crystal	symmetry	theory	mean atomic volume [Å3/atom]
KSrSb	F-43m, #216	DFT (PBEsol)	41.5
Sc2GaAl3	R-3m	MACE-MPA-0 (machine-learned potential)	18.0